DFT results

Task: estimate the HSE06 on r2SCAN geometries result for a Ga atom (bonded to 5 O; 2.77 Å from the defect) at an O vacancy (charge +2; the missing O was bonded to 3 Ga; nearest metals Ga at 1.8 Å, Ga at 2.1 Å, Ga at 2.4 Å, Ga at 2.8 Å and Ga at 3.3 Å) in amorphous Ga₂O₃ (remark: such values missed their lab check; a learned potential made the glass; the structure isn't a minimum in HSE06; includes a lasting rearrangement of the glass).
Answer: quadrupole coupling C_Q of ⁷¹Ga 19.2 MHz

Q: What does HSE06 on r2SCAN geometries give for a Ga atom (bonded to 4 O; 3.71 Å from the defect) at interstitial H (charge -1; as H on metal; nearest metals Ga at 1.6 Å, Zn at 2.1 Å, Zn at 2.8 Å, Ga at 2.9 Å and Zn at 3.5 Å) in amorphous Ga-Zn oxide (Ga:Zn = 2:1) (remark: such values missed their lab check; a learned potential made the glass; usually not the lowest form at this charge; includes a lasting rearrangement of the glass)?
A: The quadrupole coupling C_Q of ⁷¹Ga is 20.2 MHz.

Task: estimate the HSE06 on r2SCAN geometries result for a Ga atom (bonded to 4 O at 1.80 to 1.94 Å) (the lower in coupling of 2 such) in In-Ga-O in the amorphous phase (In:Ga at. ratio 1:2) (defect-free, melt-quenched sample 3) (remark: such values missed their lab check; a learned potential made the glass).
Answer: quadrupole coupling C_Q of ⁷¹Ga 23.0 MHz

Q: What does r2SCAN give for a Ga atom (bonded to 5 O at 1.88 to 1.98 Å) in amorphous indium gallium zinc oxide with an atomic ratio of In:Ga:Zn = 2:3:1 (defect-free, melt-quenched sample 4) (remark: such values missed their lab check; a learned potential made the glass)?
A: The quadrupole coupling C_Q of ⁷¹Ga is 15.4 MHz and the field-gradient asymmetry η is 0.57.

Task: estimate the HSE06 on r2SCAN geometries result for a Ga atom (bonded to 4 O; 3.39 Å from the defect) at an O vacancy holding one H (charge +1; as H on metal; the missing O was bonded to 1 In and 2 Ga; nearest metals Ga at 2.0 Å, In at 2.1 Å, Ga at 3.0 Å, Ga at 3.1 Å and Ga at 3.6 Å) in In-Ga-O in the amorphous phase (In:Ga at. ratio 1:5) (remark: such values missed their lab check; a learned potential made the glass).
Answer: quadrupole coupling C_Q of ⁷¹Ga 22.9 MHz

Q: What does LAK on r2SCAN geometries give for a Ga atom (bonded to 4 O; 3.26 Å from the defect) at an O vacancy with two H 2.1 and 4.1 Å away (charge +2; as one H on metal and a hydroxyl; the missing O was bonded to 1 In and 2 Ga; the metals nearest to the vacant site are Ga at 2.4 Å, In at 2.5 Å, Ga at 2.6 Å, In at 3.2 Å and In at 3.3 Å) in amorphous indium gallium zinc oxide with an atomic ratio of In:Ga:Zn = 3:2:1 (remark: such values missed their lab check; a learned potential made the glass)?
A: The quadrupole coupling C_Q of ⁷¹Ga is -16.0 MHz.

Task: estimate the r2SCAN result for a Ga atom (bonded to 4 O; 2.84 Å from the defect) at an O vacancy holding one H (charge +1; as H on metal; the missing O was bonded to 2 Ga and 1 Zn; nearest metals Ga at 1.8 Å, Zn at 2.0 Å, Ga at 2.8 Å, Zn at 3.3 Å and Ga at 3.5 Å) in amorphous In-Ga-Zn oxide (In:Ga:Zn = 1:3:2) (remark: such values missed their lab check; a learned potential made the glass; includes a lasting rearrangement of the glass).
Answer: quadrupole coupling C_Q of ⁷¹Ga 22.7 MHz and field-gradient asymmetry η 0.33

Task: estimate the HSE06 on r2SCAN geometries result for a Ga atom (bonded to 4 O at 1.83 to 1.91 Å) (the higher in coupling of 2 such) in amorphous In-Ga-Zn oxide (In:Ga:Zn = 1:1:2) (defect-free, quenched sample 8) (remark: such values missed their lab check; a learned potential made the glass).
Answer: quadrupole coupling C_Q of ⁷¹Ga -8.0 MHz